We ran DFT (PBEsol) on a sheet of HfZrS4 and found that its lattice constant a is 3.613 Å, its b is 12.51 Å, its mean distance to the closest neighbouring atom is 2.532 Å and its vertical distance between the top and bottom atoms is 2.913 Å.